First-principles data

Within DFT (PBEsol), Ti2Rh2SbAs in P-4m2 is found to have an elastic constant C13 of 131.2 GPa, an elastic constant C33 of 229.8 GPa, an elastic constant C44 of 68.91 GPa, a Poisson's ratio (Hill average) of 0.336, a longitudinal speed of sound in a polycrystal of 5.572 km/s and a transverse speed of sound in a polycrystal of 2.770 km/s.
Ta2CrFe in P4/mmm was studied in hybrid DFT (HSE06), where its calculated band gap equals 0.00 eV.
ScInN2 in R3m (-0.75% uniaxial strain along [0001]) was studied in r2SCANh, where its calculated smallest direct gap equals 2.305 eV.
GeSn2S5Se in P3m1 was studied in rVV10, where its volume equals 23.1 Å³/atom.
CaBeF4 in I41/a was studied in DFT (r2SCAN), where its mean electron effective mass equals 0.57 m_e.
SnGe4Se4Te in R3m was studied in DFT (r2SCAN), where its calculated smallest direct gap equals 0.494 eV.
Within DFT (PBEsol), MgLaCu2 in Fm-3m (+1.2% biaxial strain in the (111) plane) (remark: without LO-TO splitting) is found to have a highest zone-center phonon frequency of 228 cm-1.
LiGa3As2Te2 in P-4m2 was studied in DFT (PBEsol) (remark: doubtful), where its static dielectric constant equals 12.8.
LiBa2TiO6 in Fm-3m was studied in DFT (r2SCAN) (remark: doubtful: two programs disagree under PBEsol), where its density of states within about 0.2 eV of the Fermi level equals 0.677 states/eV per atom and its largest spin moment on one atom equals 0.516 μB.
WAlO4 in P21/c was studied in DFT (r2SCAN), where its calculated band gap equals 0.00 eV.
Cs2LiInCl6 in P-3m1 (-0.75% uniaxial strain along [1-100]) was studied in r2SCAN+D3(BJ)-ATM, where its energy relative to the unstrained cell equals 0.145 meV/atom and its uniaxial stress, positive in tension equals -0.220 GPa.
Within evGW0@r2SCAN, MgBe2ZnS4 in P-42m (+2% biaxial strain in the (001) plane, other dimensions held) is found to have a calculated band gap of 4.99 eV.
SrAl2Te4 in I422 was studied in LDA (VWN), where its calculated band gap equals 1.44 eV.
MnFePdGa in F-43m was studied in DFT (PBEsol), where its volume equals 12.6 Å³/atom.
Within DFT (r2SCAN), InAlPSb in Pmc21 is found to have a mean electron effective mass of 0.16 m_e.
Co2Sn2Si in P-3m1 was studied in hybrid DFT (HSE06), where its volume equals 16.5 Å³/atom.